compound, symmetry, system, method, remark, result
ZB GaAs, -, "As(Ga)–Va(Ga) pair, charge 0, spin 1/2, about C1 symmetry, nucleus: As with 4 Ga at 2.45 to 2.48 Å, 4.05 Å from the atom with the most spin", HSE06, probably depends on the cell's size; the isotropic part lacks core polarization; in a test radical the isotropic part was over 25% off the all-electron value, ⁷⁵As hyperfine principal component A_1 (ordered by increasing magnitude) 1.06 MHz; ⁷⁵As A-tensor principal value (second largest in magnitude) 2.10 MHz; largest-magnitude principal value of the ⁷⁵As hyperfine tensor 60.2 MHz
FeCl2 (10-14), -, "reaction Fe(CH3CN)2* + 2 Cl* → Fe vacancy + FeCl2(CH3CN)2(g) at a top Fe atom (originally bonded to 5 Cl), 1.50 nm² surface cell", r²SCAN+rVV10, not checked against measurements; includes a rearrangement of the surface; the vacancy's form may be peculiar to r2SCAN+rVV10, etch product desorption energy 1.82 eV
Ti5Si3, P63/mcm, "O at a vacancy of Si near Si on Ti's site, replacing one 4d Ti atom", r²SCAN, not checked against measurements; probably only metastable against splitting into two defects, "formation energy relative to that of interstitial O next to a vacancy of Ti, vacancy on the 4d Ti site -0.21 eV"
Ta(CH3OH)(CH3O)4(NH) adsorbed on N-terminated ε-TaN(10-11), -, -, RPBE//rev-vdW-DF2, "the same calculation in rev-vdW-DF2 missed its lab check; some starts fell apart, so it may be short-lived", "formation energy (reference states: Ta(s), CH4(g), H2O(g), NH3(g), H2(g)) 2.04 eV"
bare CaO(100), -, "top Ca atom (originally bonded to 5 O) carrying 2 OCH3 (the surface has 2 H on its O atoms), 1.37 nm² cell", r²SCAN+rVV10, -, "Bader charge of the Ca atom 1.58 e; Q_Bader(ligands, total) -1.61 e; distance the Ca atom is displaced outwards 0.36 Å; shortest surface bond of the Ca atom 2.33 Å; number of bonds still linking the Ca atom to the surface 5"
wurtzite Al0.67Sc0.33N with Si on 2.08% of the cation sites and C on 2.08% of the anion sites, -, "stress-free, one quasi-random Al31Sc16SiCN47 cell, lowest unconstrained path found for polarization reversal in 48 formula units", LDA, not checked against measurements, polarization switching barrier 57.5 meV per formula unit
diamond cubic Si, Fd-3m, "Pt on Si's site next to Zn on Si's site, charge -1, spin 1/2, about Cs symmetry, nucleus: Si with 4 Si at 2.35 to 2.36 Å, 3.92 Å from the atom with the most spin, mean of 2 alike", PBEsol on HSE06 geometries, "sensitive to the k-mesh; rough, as it's sensitive to the k-mesh; the isotropic part lacks core polarization", isotropic ²⁹Si hyperfine parameter A_iso -5.02 MHz; anisotropic part b of the silicon-29 hyperfine interaction (where A∥ = a + 2b) -1.43 MHz
InAs, F-43m, "under a constant hydrostatic tension of 2 GPa, in tension along [111], other stresses relaxed, stress and strain counted from the hydrostatic state", HSE06 on r²SCAN geometries, on a coarse k-mesh that may miss the band edges, E_g at the highest stress reached with r2SCAN 0.00 eV